| Crystal | Symmetry | Theory | Remark | E_f [eV/atom] |
|---|---|---|---|---|
| Sn3Ge5C2 | Imm2 | HSE06 | doubtful: it includes the strain energy of another functional's geometry | 0.6 |
| tetragonal Ag₂BaGe₂ | I4/mmm, #139 | optPBE-vdW | doubtful: it includes the strain energy of another functional's geometry | -0.4 |